Calculated properties

[HISS] Ba2SrB2O6 (space group R-3m): theoretical E_g^dir = 6.017 eV
[DFT (PBEsol)] Ga2Al2BP5 (space group R3m), +1.5% biaxial strain in the (10-10) plane: wavenumber of the lowest-lying optical phonon at the Brillouin zone centre (negative if imaginary) = 64.66 cm⁻¹